DFT results

formula & space group & functional & remark & energy of mixing from LiInSe2 and LiSbSe2 in the I41/amd structure [meV/atom] \\
\hline
InLi2SbSe4 & No. 119 & WC & doubtful: it includes the strain energy of another functional's geometry & 1.273 \\